With PBEsol+D3(BJ), we obtain for Ba8P4SO (space group C2/m) (remark: doubtful: it includes the strain energy of another functional's geometry) a ΔH_mix relative to Ba4P2O (Cmce) and Ba4P2S (Cmce) of 1.674 meV atom⁻¹.